compound  symmetry  functional  result
RhLi2KF6  C2/c  r²SCAN  calculated least direct gap 2.69 eV
AgKP2O6  P2_1/c  r²SCAN  formation energy -2.1 eV per atom
half-Heusler RuTaSb  -  r²SCAN  mean Bader basin volume (Ta) 15.8 Å³; mean Bader basin volume (Ru) 20.1 Å³; mean Bader basin volume (Sb) 22.4 Å³
Pt4PdCa5  P4/mmm  r²SCAN  interband ε2 (0.5 eV) 48; interband ε2 (0.75 eV) 40; interband ε2 (1 eV) 51; interband ε2 (1.25 eV) 54; interband ε2 (1.5 eV) 33; interband ε2 (2 eV) 12
C13H9Cu2IN4  P2_1/m  r2SCAN+rVV10  electron density of states mass 1.8 m_e; effective density of conduction states at 300 K 6.1e+19 per cm³; distance to the next conduction band 0.00 eV; hole mass 6.4 m_e; hole density of states mass 8.7 m_e; effective density of valence states at 300 K 6.4e+20 per cm³
CuIrTi2  P4/mmm  r²SCAN  unscreened plasma energy of free electrons 3.80 eV; least unscreened plasma energy over polarisations 3.65 eV; lowest plasmon 14.54 eV; sunlight absorbed by an opaque piece 45 %; daylight through a 10 nm film 27 %; width of hyperbolic range 0.00 eV
InAg5Mg2  Pbam  r²SCAN  quadrupole coupling size (In) 53.3 MHz; highest NQR line (In) 8.88 MHz
Sn3GaMg4Sr2  P-4m2  r²SCAN  volume 27 Å³ per atom
CuBiO3  P2_1/c  r²SCAN  electron density of states mass 3.2 m_e; effective density of conduction states at 300 K 1.4e+20 per cm³; distance to the next conduction band 0.00 eV; hole mass 1.6 m_e; hole density of states mass 1.8 m_e; effective density of valence states at 300 K 6.2e+19 per cm³
NiPt2  Immm  r²SCAN  magnetic moment 0.6 μB per atom
Pd2Ta  Immm  r²SCAN  interband ε2 (3 eV) 19; interband ε2 (5 eV) 12
C18H18N4O4  P-1  r2SCAN+rVV10  distance to the next valence band 0.14 eV
PbCuF6  P-1  r²SCAN  elastic constant (C11) 49.3 GPa; elastic constant (C12) -0.5 GPa; elastic constant (C13) 27.6 GPa; elastic constant (C22) 38.5 GPa; elastic constant (C23) 22.6 GPa; elastic constant (C33) 75.1 GPa
AlCuCa2O5  Ima2  r²SCAN  electrons per atom (filled shells, Cu 3d) 8.9; band centre from the Fermi level (filled shells, Cu 3d) -4.00 eV; electrons per atom (filled shells, Al 3p) 0.7; band centre from the Fermi level (filled shells, Al 3p) -4.44 eV; electrons per atom (filled shells, O 2p) 5.2; band centre from the Fermi level (filled shells, O 2p) -3.17 eV
GaIrV6  Pm-3  r²SCAN  elastic constant (C11) 388 GPa; elastic constant (C12) 134 GPa; elastic constant (C44) 87.1 GPa
Ac3O4At  P4/mmm  r²SCAN  distance to the next valence band 0.00 eV